Calculated properties

## Hf4CrN3 [P63/mmc]
DFT-r2SCAN results
density of states N(E) averaged over approximately EF ± 0.4 eV: 0.388 states/eV per atom
spin polarization around the Fermi energy: 23.63 %
maximum site-projected spin moment: 3.054 Bohr magnetons

## Nb5Te4 [I4/m], boron at the tellurium position, 1 in 12
DFT-HSE06 results
density of states N(E) averaged over approximately EF ± 0.4 eV: 0.427 states/eV per atom

## MgTi5Ni6 [C2/m]
rev-vdW-DF2 results
density of states N(E) averaged over approximately EF ± 0.4 eV: 1.040 states/eV per atom

## Ag2Cu [C2/m], In substituting for Ag (site 3 of 3), 1 in 24
SG4 results
density of states N(E) averaged over approximately EF ± 0.4 eV: 0.284 states/eV per atom

## RbEuO2 [R-3m]
BEEF-vdW results
density of states N(E) averaged over approximately EF ± 0.4 eV: 0.841 states/eV per atom
spin polarization around the Fermi energy: 100 %
maximum site-projected spin moment: 6.088 Bohr magnetons

## BaPd2Zn2 [Fmmm]
DFT-PBEsol results
density of states N(E) averaged over approximately EF ± 0.4 eV: 0.397 states/eV per atom
ν_VRH: 0.388
polycrystalline longitudinal elastic wave velocity vl: 3.252 km s⁻¹
shear sound speed (polycrystalline): 1.392 km s⁻¹
Debye characteristic temperature from elastic data: 172.2 K

## PdPt2Al [P4/mmm]
DFT-PBEsol results
density of states N(E) averaged over approximately EF ± 0.4 eV: 0.670 states/eV per atom
polycrystalline shear modulus in the Voigt-Reuss-Hill approximation: 88.49 GPa
VRH Young's modulus: 235.7 GPa
mixing energy relative to Pt3Al and Pd3Al in the Pm-3m structure: -3.545 meV per atom
ν_VRH: 0.332
polycrystalline longitudinal elastic wave velocity vl: 4.825 km s⁻¹

## W4Mo5 [I4/mmm], vanadium at the tungsten position, 25% V
r²SCAN+SOC results
density of states N(E) averaged over approximately EF ± 0.4 eV: 0.481 states/eV per atom

## Ca2Ir2GaAl [C2/c], gold at the iridium position, 1 in 8
optB88-vdW results
density of states N(E) averaged over approximately EF ± 0.4 eV: 0.439 states/eV per atom

## Pd3TeSe3 [Cm]
HISS results
density of states N(E) averaged over approximately EF ± 0.4 eV: 0.326 states/eV per atom
mixing energy relative to Pd3Te4 and Pd3Se4 in the C2/m structure: 6.290 meV per atom

## Sr2PdAuIn4 [Amm2]
HISS results
density of states N(E) averaged over approximately EF ± 0.4 eV: 0.322 states/eV per atom

## HfSnS2Te2 [Imma], neutral tin-on-hafnium antisite defect, 24-atom cell
MS2 results
density of states N(E) averaged over approximately EF ± 0.4 eV: 0.283 states/eV per atom

## Nb3Te2 [I4/mmm], neutral Nb vacancy (9-fold site), 25-atom cell
vdW-DF3-opt1 results
density of states N(E) averaged over approximately EF ± 0.4 eV: 0.642 states/eV per atom

## Mn3GeC [I4/mcm], oxygen at the carbon position, 1 in 8
DFT-PBEsol results
remark: doubtful
density of states N(E) averaged over approximately EF ± 0.4 eV: 0.696 states/eV per atom
spin polarization around the Fermi energy: -6.42 %
total magnetic moment per cell: 7.13 Bohr magnetons
maximum site-projected spin moment: 1.998 Bohr magnetons

## WAl3 [Pmm2], neutral tungsten vacancy, 32-atom cell
mBEEF results
density of states N(E) averaged over approximately EF ± 0.4 eV: 0.276 states/eV per atom

## cadmium monoxide [Fm-3m]
optB86b-vdW results
density of states N(E) averaged over approximately EF ± 0.4 eV: 0.279 states/eV per atom